DFT results

## Ti3Hg2Cd3B4 (P-6m2)
r²SCAN results
B0: 109 GPa